Computed values

- HfTiSSe3 (Pm), sheet, 2 layers: HISS+SOC calculated smallest direct gap 0.846 eV
- (100)-oriented Al5PSb4 surface (I-4), 19.0 Å slab: PBEsol calculated smallest direct gap 0.568 eV